## La7Ag3 (space group P6_3mc, hexagonal)
r²SCAN results
net spin moment: 0.0 μB/atom